{"formula": "corundum aluminium oxide", "case": "Mg_i diffusion, doubly positive", "xc": "hybrid DFT (HSE06)", "remark": "this method missed its lab check", "barrier to long-range migration in 3D [eV]": 2.51}
{"formula": "4H-SnS2", "sg": "P63mc", "case": "interstitial H", "xc": "hybrid DFT (HSE06)", "remark": "further charges may be stable", "E(+/0) - E_VBM [eV]": 2.11, "E_CBM - E(+/0) [eV]": 0.04}
{"formula": "Al3Zr3C5", "sg": "#194", "xc": "DFT (r2SCAN)", "atomic volume [Å³ per atom]": 12.2}
{"formula": "Sr5Bi3", "sg": "P63/mcm", "case": "(0001) surface, ending in half a plane of Sr over Sr3Bi3", "xc": "r2SCAN+rVV10", "specific surface energy [J m-2]": 0.56}
{"formula": "(100) TaCu2AgSe4 surface", "sg": "#111", "case": "outermost layer a half layer of Cu, subsurface 2 Se", "xc": "r2SCAN+rVV10", "outward relaxation of surface Cu atoms relative to the slab center [Å]": -0.30}
{"formula": "(001) CrAgF4 surface", "sg": "#14", "case": "outermost layer F, subsurface F and AgCr", "xc": "r2SCAN+U", "calculated E_g,surf [eV]": 1.69}
{"formula": "AlSbO3", "sg": "#148", "xc": "r2SCAN+rVV10", "E_vac − E_CBM (monolayer) [eV]": 1.27, "monolayer thickness between outermost atomic centers [Å]": 4.01, "monolayer strain on release from the crystal [%]": 0.0, "repeat distance per layer in the bulk [Å]": 6.77, "shortest interlayer contact [Å]": 3.94}
{"formula": "BaP2O6", "sg": "P21/c", "case": "neutral Ba vacancy, Ba-rich", "xc": "DFT (r2SCAN)", "formation energy [eV]": 12.97}
{"formula": "CsHoZnTe3", "sg": "Cmcm", "case": "N on Te's site, site 8f at 0 0.38 0.56, in the growth that favours it most", "xc": "r2SCAN+rVV10 with HSE06 band edges", "remark": "further charges may be stable", "defect formation energy ΔH_D,q (q = +1, E_F = E_V) [eV]": 2.18, "defect formation energy ΔH_D,q (q = -1, E_F = E_V) [eV]": 2.44}
{"formula": "aluminium nitride", "case": "Be substituting for Al adjacent to Si substituting for Al", "xc": "hybrid DFT (HSE06)", "net magnetic moment of the defect with charge +1 [Bohr magnetons]": 1, "net magnetic moment of the defect with charge 0 [Bohr magnetons]": 0}
{"formula": "cotunnite hafnium dioxide", "sg": "#62", "case": "F substituting for O, 4c site (0.48, 0.25, 0.84)", "xc": "r2SCAN with HSE06 band edges", "E(+/0) - E_VBM [eV]": 4.96, "E_CBM - E(+/0) [eV]": 0.02}
{"formula": "(100) SrMo3O14P2 surface", "sg": "#11", "case": "outermost layer Sr, subsurface O", "xc": "r2SCAN+U", "outward relaxation of surface Sr atoms relative to the slab center [Å]": -0.54}
{"formula": "RbYO2", "sg": "R-3m", "case": "Mg on Y's site, in the growth that favours it most", "xc": "r2SCAN with HSE06 band edges", "defect formation energy ΔH_D,q (q = +1, E_F = E_V) [eV]": 1.41, "defect formation energy ΔH_D,q (q = 0, E_F = E_V) [eV]": 1.85, "defect formation energy ΔH_D,q (q = -1, E_F = E_V) [eV]": 3.11}
{"formula": "V0.25Ti0.75N", "sg": "#225", "case": "random substitutional alloy", "xc": "DFT (r2SCAN)", "average magnitude of the local Ti spin moment (atomic spheres) [Bohr magnetons]": 0.06, "average magnitude of the local V spin moment (atomic spheres) [Bohr magnetons]": 1.33}
{"formula": "Sc2O2Te", "sg": "I4/mmm", "case": "(001) surface, ending in half a plane of Te over Sc", "xc": "DFT (r2SCAN)", "specific surface energy [J m-2]": 0.54}
{"formula": "Cd0.5Mg0.5CN2", "sg": "#166", "case": "random substitutional alloy", "xc": "DFT (r2SCAN)", "alloy formation energy relative to the end members [meV atom⁻¹]": 7.9, "interaction parameter of mixing Ω_mix [eV per shared site]": 0.126, "crystal density [g/cm³]": 3.75, "(V − V_Vegard)/V_Vegard [%]": 0.1}